DFT results

ωB97M-V/SMD//B3LYP-D4 with no outer waters gives [Ca(C₂H₄O₇P₂)(H₂O)₅]²⁻ dissolved in water (pentagonal bipyramidal, singlet, ligand bound by 2 phosphoryl O, protonated at alcohol O; ligand, in any protonation state: 1-hydroxyethane-1,1-diphosphonate) a Wiberg bond order from calcium to the ligand's phosphoryl O of 0.06, a lowest Ca–OH2 Wiberg bond index of 0.04 and a maximum calcium–water bond order (Wiberg) of 0.07.